Computed values

Compound & Method & Remark & Result \\
\hline
monoclinic LaNbO4(010)/HfO2(210) (Pca21) junction & r2SCAN+rVV10 & - & separation work 1.92 J m⁻²; minimum atom–atom distance between film and substrate 2.14 angstrom; interface dipole potential -0.07 eV \\
cubic ZrRh3(111)/monoclinic Ta2O5(100) junction & r2SCAN+rVV10 & this method failed a lab check: work of separation & separation work 1.92 J m⁻² \\
I4/mmm Sr2ZnN2(001) on Pnma GeSe(100) & r2SCAN+rVV10 & - & separation work 0.69 J m⁻²; minimum atom–atom distance between film and substrate 3.22 angstrom; interface dipole potential -2.24 eV \\
Re(0001) on TaN-ended TaN(10−11) (tungsten carbide structure) & r2SCAN+rVV10 & - & ideal work of separation (W_sep) 4.15 J m⁻²; interfacial work of adhesion (bounded above by 2γ of the metal) 4.15 J m⁻²; contact angle θ 73 deg; interface spacing 2.04 angstrom \\
hexagonal InN(10-10)/cubic Si(110) junction & r2SCAN+rVV10 & - & separation work 2.47 J m⁻²; d_min across the interface 1.78 angstrom; interface dipole energy -0.75 eV \\
cubic GeTe(100)/tetragonal HgCdTe2(001) [zincblende (100)] junction & r2SCAN+rVV10 & - & separation work 0.32 J m⁻²; minimum atom–atom distance between film and substrate 3.18 angstrom; interface dipole potential -0.05 eV \\
CuZn(110)/Nb-terminated NbB2(0001) & r2SCAN+rVV10 & - & ideal work of separation (W_sep) 4.04 J m⁻²; interfacial work of adhesion (bounded above by 2γ of the metal) 3.23 J m⁻²; contact angle θ 0 deg; interface spacing 2.18 angstrom \\
cubic LuS(100)/rhombohedral BaGeF6(01-12) junction & r2SCAN+rVV10 & this method failed a lab check: work of separation & separation work 0.45 J m⁻² \\
orthorhombic Fe3Al2Si4(010)/trigonal Ta2N(10-10) junction & r2SCAN+rVV10 & - & separation work 3.50 J m⁻²; minimum atom–atom distance between film and substrate 1.93 angstrom; contact potential difference Φ(film) − Φ(substrate) -0.51 eV \\
rhombohedral MoS2(0001)/cubic NaCl(100) junction & r2SCAN+rVV10 & - & separation work 0.24 J m⁻²; minimum atom–atom distance between film and substrate 3.52 angstrom; interface dipole potential 0.10 eV \\
P63/mmc AuSn(0001) on F-43m AlP(110) & r2SCAN+rVV10 & this method failed a lab check: work of separation & separation work 1.09 J m⁻² \\
cubic AgCl(100)/cubic PtP2(100) junction & r2SCAN+rVV10 & - & separation work 1.26 J m⁻²; minimum atom–atom distance between film and substrate 2.39 angstrom; interface dipole potential -0.54 eV \\
trigonal Ta2N(10-10)/hexagonal YSi2(10-11) junction & r2SCAN+rVV10 & - & separation work 3.10 J m⁻²; minimum atom–atom distance between film and substrate 1.94 angstrom; contact potential difference Φ(film) − Φ(substrate) 0.16 eV \\
tetragonal Cu2ZnGeS4(110)/cubic AlSb(110) junction & r2SCAN+rVV10 & - & separation work 0.87 J m⁻²; minimum atom–atom distance between film and substrate 2.31 angstrom; interface dipole potential 0.43 eV \\
Pd(111)/Y2Si2O7(110) & r2SCAN+rVV10 & this method failed a lab check: a work of adhesion's change between two substrates & ideal work of separation (W_sep) 1.09 J m⁻²; interfacial work of adhesion (bounded above by 2γ of the metal) 1.09 J m⁻²; contact angle θ 115 deg \\
monoclinic BiO2(001)/monoclinic La2SiO5(010) junction & r2SCAN+rVV10 & - & separation work 0.95 J m⁻²; minimum atom–atom distance between film and substrate 2.08 angstrom; interface dipole potential 0.91 eV \\
tetragonal HgCdTe2(001) [zincblende (100)]/cubic Ca4Al6O13(100) junction & r2SCAN+rVV10 & - & separation work 0.45 J m⁻²; minimum atom–atom distance between film and substrate 2.39 angstrom; interface dipole potential 0.73 eV \\
Pnnm RuSb2(101) on Fm-3m PbS(100) & r2SCAN+rVV10 & - & separation work 0.84 J m⁻²; minimum atom–atom distance between film and substrate 2.46 angstrom; interface dipole potential 0.76 eV \\
tetragonal HfO2(100)/cubic K2Pt(111) junction & r2SCAN+rVV10 & - & separation work 0.97 J m⁻²; minimum atom–atom distance between film and substrate 2.49 angstrom; interface dipole potential 1.91 eV \\
cubic Si(111)/orthorhombic Ba2ZnAs2(110) junction & r2SCAN+rVV10 & - & separation work 1.18 J m⁻²; minimum atom–atom distance between film and substrate 2.43 angstrom; interface dipole potential 2.70 eV \\
hexagonal Ti(0001)/cubic CdSe(110) junction & r2SCAN+rVV10 & this method failed a lab check: work of separation & separation work 2.34 J m⁻² \\
TiSi2(111) (Fddd)/hexagonal BaAg5(10-10) junction & r2SCAN+rVV10 & - & separation work 1.72 J m⁻²; minimum atom–atom distance between film and substrate 2.40 angstrom; contact potential difference Φ(film) − Φ(substrate) 1.73 eV \\
P21/c As2Se3(010) on P63/mmc WSe2(0001) & r2SCAN+rVV10 & - & separation work 0.29 J m⁻²; minimum atom–atom distance between film and substrate 3.33 angstrom; interface dipole potential 0.04 eV \\
trigonal MgCl2(0001)/hexagonal WSe2(0001) junction & r2SCAN+rVV10 & - & separation work 0.21 J m⁻²; minimum atom–atom distance between film and substrate 3.52 angstrom; interface dipole potential -0.04 eV \\
cubic V3Ge(111)/hexagonal MoSe2(0001) junction & r2SCAN+rVV10 & this method failed a lab check: work of separation & separation work 1.33 J m⁻² \\
cubic LaNi2(111)/hexagonal Ti(0001) junction & r2SCAN+rVV10 & - & separation work 3.04 J m⁻²; minimum atom–atom distance between film and substrate 2.63 angstrom; contact potential difference Φ(film) − Φ(substrate) -1.28 eV \\
tetragonal Cu2ZnGeS4(001)/orthorhombic InGaN2(010) [wurtzite (10-10)] junction & r2SCAN+rVV10 & - & separation work 1.18 J m⁻²; minimum atom–atom distance between film and substrate 1.92 angstrom; interface dipole potential -0.02 eV \\
cubic HoNiSb(110)/orthorhombic GeSe(001) junction & r2SCAN+rVV10 & - & separation work 1.33 J m⁻²; minimum atom–atom distance between film and substrate 2.29 angstrom; interface dipole potential -1.06 eV \\
Pnma GeSe(100) on P2/c ZnWO4(010) & r2SCAN+rVV10 & - & separation work 0.36 J m⁻²; minimum atom–atom distance between film and substrate 2.90 angstrom; interface dipole potential -0.11 eV \\
Cu(111)/Nb2O5(100) & r2SCAN+rVV10 & this method failed a lab check: a work of adhesion's change between two substrates & ideal work of separation (W_sep) 0.88 J m⁻²; interfacial work of adhesion (bounded above by 2γ of the metal) 0.88 J m⁻²; contact angle θ 122 deg \\
cubic ScAl3(111)/hexagonal Cr2AlC(0001) junction & r2SCAN+rVV10 & - & separation work 4.83 J m⁻²; minimum atom–atom distance between film and substrate 2.62 angstrom; contact potential difference Φ(film) − Φ(substrate) -0.31 eV \\
hexagonal PtSn(10-10)/orthorhombic BaTiO3(010) junction & r2SCAN+rVV10 & this method failed a lab check: work of separation & separation work 0.97 J m⁻² \\